First-principles data

With PBEsol, we obtain for wurtzite-type GaN with magnesium substituted on 16.7% and zirconium on 16.7% of the cation sites ((0001) film, biaxial strain ε = -2%, one Ga32Mg8Zr8N48 quasirandom cell, no domain walls) (remark: not checked against measurements) a piezoelectric stress coefficient e33 of 1.19 C m⁻², a piezoelectric stress coefficient e31 of -0.64 C m⁻², a piezoelectric stress coefficient e15 of -0.42 C m⁻² and a clamped-film piezoelectric coefficient e31,f of -1.13 C m⁻². Calculations on gaseous TeF2 (name: tellurium difluoride) with binary-encounter-Bethe (BEB) theory on Hartree-Fock orbitals with an ωB97M-V threshold (remark: not checked against measurements) yield a peak value of the total electron ionisation cross-section Q_ion of 5.95 Å² and a position of the maximum in the electron ionisation cross-section of 86 eV. Calculations on Si_i in cubic BAs (+2 charge state, 1 × 10²⁰ defects per cm³, at 300 K within the relaxation time approximation, excluding scattering by free carriers) with HSE06 (partly with r²SCAN force constants) + T-matrix and Boltzmann transport (remark: the same calculation in r2SCAN missed its lab check on dopants that give free carriers; from a small supercell, whose images affect the defect strongly) yield a phonon frequency at 50% cumulative lattice thermal conductivity of 2.1 THz and a MFP at the 50% point of the phonon thermal conductivity accumulation function of 970 nm. Calculations on an O atom (bonded to 2 Si at 1.63 to 1.65 Å with an angle of 150°; 1.7 Å from the defect's centre; 0.1 Å into the amorphous SiO2 from the Si/SiO2 interface at the channel's lower face) at a Si dangling bond (backed by two Si and one O) (charge 0; spin moment 1 μB; 0.5 Å into the Si from the Si/SiO2 interface at the channel's lower face) in a stack of Al2O3/SiO2 (IL)/Si(001) with PBEsol ΔSCF on HSE06 geometries (remark: atoms' shifts narrowly missed their lab check; one small model of the interface) yield an initial-state part of the O 1s shift (relative to the mean line inside the amorphous SiO2 on the channel's upper face without the defect) of -0.08 eV and a final-state (screening) part of the O 1s shift (relative to the mean line inside the amorphous SiO2 on the channel's upper face without the defect) of -1.29 eV. Calculations on Nb_Hf in m-HfO2 (overall spin moment 0 μB when the defect charge is +1, 1 μB when it is 0) with DD-r²SCAN (remark: the host also self-traps holes; such values missed their lab check) yield a vertical PL energy, valence band hole captured by the defect at q = 0 of 3.16 eV and an E_abs for hole photoemission to the valence band from q = +1 (vertical) of 5.09 eV. Calculations on an O atom (bonded to 3 Ga; 3.04 Å from the defect) at an O vacancy (charge +2; the missing O was bonded to 1 In and 2 Ga; nearest metals Ga at 1.7 Å, Ga at 1.9 Å, In at 2.2 Å, In at 3.2 Å and Ga at 3.5 Å) in amorphous InGaO_x (In/Ga = 1/2) with r2SCAN (remark: not checked against measurements; a learned potential made the glass; without the cell's charged background, about 0.2 eV higher per unit of positive charge; with the core hole its sign may differ) yield an initial-state chemical shift of the O 1s binding energy from its mean in the defect-free film of 0.24 eV and an O 1s binding energy shift in the initial-state approximation, relative to the same atom without the defect of -0.14 eV. Calculations on an isolated neutral Si–Se atom pair (state: lowest found, energy reference: free atoms) with scalar-relativistic PBE0 (remark: not checked against measurements) yield a V(r = 1.8 Å) of -4.214 eV and a V(r = 2 Å) of -5.447 eV. With ωB97M-V/C-PCM//B3LYP-D4, we obtain for the aqueous cleavage of the Si-N bond of SiCl(OH)2-NHSiH3 (a cluster model of nitride with leftover Cl) by OH⁻ (associative pathway, 3 additional explicit waters, etchant concentration 1 mol/L) (remark: this method missed its lab check; the change with temperature is unreliable; a lower path may exist; ωB97M-V's Si-N barriers are far below those from measured etch rates) a lg(k/s⁻¹) per bond from Eyring theory at 80 °C and c(etchant) = 1 mol/L of 1.2. With PBE0-D3(BJ), we obtain for the gas-phase reaction HfBr3 → HfBr2 + Br a d_reactant(Hf-Br), leaving ligand of 2.453 angstrom, a total bond order to the leaving ligand (Wiberg-Mayer analysis) of 1.10, a relaxed force constant of the cleaved bond, before cleavage of 213 N/m, a q_Bader(LG), reactant (LG = leaving group) of -0.61 e and a De to unrelaxed fragments of 477 kJ mol⁻¹. Calculations on Cu_Ga in CuAu-I ordered InGaAs2 (In and Ga in alternate (001) planes (the real alloy is mostly random), charge -2, atom: As with 1 Cu at 2.39 Å, 1 Ga at 2.44 Å and 2 In at 2.59 Å, 2.4 Å from the defect) with r2SCAN yield a net Bader charge on As in the ground state of -0.62 e and a shift in the QTAIM atomic charge of As from its value in the defect-free crystal of 0.07 e. Calculations on a regular Si-O bond near the interface of SiO2 on Si(001) (0.7 Å into the amorphous SiO2 from interface 1, total charge 0, reaction: among the atoms of Si-O + H2O, a step that breaks O-H and forms Si-O and O-H) with HISS (remark: one path at one site in one model; a more direct path may be much lower; the reactants have a lower arrangement; not checked against measurements) yield a forward energy barrier of 1.21 eV. Calculations on randomly distributed Ir vacancies in IrSi [Pnma] (Ir-site fraction 24%, overall site fraction 12.0/100, no phonons, direction-averaged) with LDA + Kubo-Greenwood on PBEsol geometries (remark: not checked against measurements; the true value may be far higher, owing to localization; part may come from the host's own distortion; a cell changed shape, which a film might not allow) yield an electrical resistivity in the T → 0 limit of 542 μΩ cm and a concentration-normalised residual resistivity of the defects of 45 μΩ cm per % of sites.